Calculated properties

non-polar orthorhombic (Pbcn) HfO2 with Al on 12.5% of the cation sites and compensating vacancies on 3.12% of the O sites (clamped to the polar phase's (001) plane at 0% biaxial strain, in its own lowest orientation, one quasi-random Hf28Al4O62 cell) was studied in PBEsol (remark: not checked against measurements), where its shortest edge of the pseudocubic cell equals 4.976 Å, its middle edge of the pseudocubic cell equals 5.243 Å and its longest edge of the pseudocubic cell equals 5.534 Å.